First-principles data

4-atom indium cluster supported on monolayer PtSe2 in the 1T phase, most stable isomer lying flat on the surface; r²SCAN+rVV10; shortest In-In bond length in the cluster 3.05 Å; shortest interatomic distance to Se in the surface 2.78 Å; Σq_Bader over the cluster atoms 1.37 e; Hirshfeld net spin population N↑ − N↓ of the cluster 0.0 μ_B; cluster–support adhesion energy, E_adh (gas-phase cluster fixed in the adsorbed geometry as reference, positive for binding) 3.76 eV